| Crystal | System | Functional | Remark | Result |
|---|---|---|---|---|
| MoF6* → MoF5* + F* on Si-terminated tetragonal MoSi2(112) with 14.5 F/nm² preadsorbed | slab cell with a surface area of 1.24 nm² | harmonic transition-state theory on r²SCAN+rVV10//rev-vdW-DF2 | the same calculation in rev-vdW-DF2 missed its lab check on clean surfaces' barriers; the surface itself rearranges; the layer rearranges into a lower form than its reference; it may split as it lands; the layer has a lower arrangement that the search missed; counts from the reactant's rearranged layer; the top may be too high, as its layer is in a higher form than the reactant's; may include a further rebuilding of the surface; no saddle was found on the path | log10(kf/s⁻¹) at 200 °C 13.0; log10(kf/s⁻¹) at 300 °C 13.1; log10(kf/s⁻¹) at 400 °C 13.1 |
| RhCl(PF3)2* + Si* → Rh(PF3)2* + SiCl* step on the (211) surface of Rh | - | harmonic transition-state theory on RPBE//rev-vdW-DF2 | a bond is so stretched that an adsorbate may be little more than its pieces; a lower path, on which other bonds change too, may exist; the barrier may be far too high, as the path may not begin at the reactant's lowest pose | 200 °C forward rate constant per site at unit coverages, log10(k/s⁻¹) -0.6; 300 °C forward rate constant per site at unit coverages, log10(k/s⁻¹) 1.7; 400 °C forward rate constant per site at unit coverages, log10(k/s⁻¹) 3.3 |
| reaction Si(CH3)(N(C(CH3)(NCH3))(CH3))* → Me-amd* + SiCH3* on Co(0001) | Me-amd: N,N'-dimethylacetamidinate | harmonic transition-state theory on r²SCAN+rVV10//rev-vdW-DF2 | the same calculation in rev-vdW-DF2 missed its lab check on barriers | log10(kf/s⁻¹) at 200 °C 10.2; log10(kf/s⁻¹) at 300 °C 10.7; log10(kf/s⁻¹) at 400 °C 11.0; log10 of the reverse reaction rate per site in s⁻¹ at unit coverages and 300 °C 8.7 |
| WOF4* → WOF3* + F* on Si-terminated tetragonal WSi2(112) with 14.5 F/nm² preadsorbed | slab cell with a surface area of 1.24 nm² | harmonic transition-state theory on r²SCAN+rVV10//rev-vdW-DF2 | the same calculation in rev-vdW-DF2 missed its lab check on clean surfaces' barriers; the surface itself rearranges; the layer has a lower arrangement that the search missed; the layer rearranges into a higher form than its reference, and a lower one may exist; may include a further rebuilding of the surface; may be too fast, as any rise to the separated fragments isn't counted | log10(kf/s⁻¹) at 200 °C -10.0; log10(kf/s⁻¹) at 300 °C -6.2; log10(kf/s⁻¹) at 400 °C -3.5 |
| elementary step Ta(CH3)Cl2(ad) → TaCl2(ad) + CH3(ad) on ε-TaN(10-11) terminated by N atoms | - | harmonic transition-state theory on optB88-vdW//rev-vdW-DF2 | the same calculation in rev-vdW-DF2 missed its lab check on barriers | log10(kf/s⁻¹) at 200 °C 3.7; log10(kf/s⁻¹) at 300 °C 5.2; log10(kf/s⁻¹) at 400 °C 6.2; log10 of the reverse reaction rate per site in s⁻¹ at unit coverages and 300 °C 3.2 |
| Zr(C2H4)F3* → ZrF3* + C2H4* on aluminum-terminated D0₂₃-phase ZrAl3(110) | - | harmonic transition-state theory on rev-vdW-DF2 | this method missed its lab check on barriers; the saddle has no imaginary mode on a rigid slab | log10(kf/s⁻¹) at 200 °C 1.2; log10(kf/s⁻¹) at 300 °C 3.3; log10(kf/s⁻¹) at 400 °C 4.8; log10 of the reverse reaction rate per site in s⁻¹ at unit coverages and 300 °C 7.7 |
| CH3OH* dissociation to CH2OH* and H* on the Ir(211) surface at a Cp precoverage of 1.6 nm⁻² | slab cell with a surface area of 1.82 nm² | harmonic transition-state theory on RPBE//rev-vdW-DF2 | - | log10(kf/s⁻¹) at 200 °C 8.5; log10(kf/s⁻¹) at 300 °C 9.2; log10(kf/s⁻¹) at 400 °C 9.8; log10 of the reverse reaction rate per site in s⁻¹ at unit coverages and 300 °C 3.4; log₁₀ of the reaction probability per gas-surface collision at 300 °C, without blocking by the layer -7.1 |
| reaction Ti(C6H6)2* → Ti(C6H6)* + C6H6* on Si-terminated C54-TiSi2(111) precovered with 1.7 C6H6 per nm² | slab cell with a surface area of 1.82 nm² | harmonic transition-state theory on optB88-vdW//rev-vdW-DF2 | the same calculation in rev-vdW-DF2 missed its lab check on clean surfaces' barriers; the path may rise further; only an estimate, as no saddle converged; may be too fast, as any rise to the separated fragments isn't counted | log10(kf/s⁻¹) at 200 °C 4.5; log10(kf/s⁻¹) at 300 °C 6.1; log10(kf/s⁻¹) at 400 °C 7.2 |